compound & symmetry & system & method & energy of the minimum direct gap above E$_g$ in r²SCAN-based G₀W₀ [eV] \\
\hline
Rb2SiAs2 & Ibam & start: r²SCAN & G₀W₀@r²SCAN & 0.38 \\